* monoclinic Ag8ZnIn24P16Te16 [No. 8], spin polarisation off: r2SCAN+rVV10 formation energy -0.29 eV/atom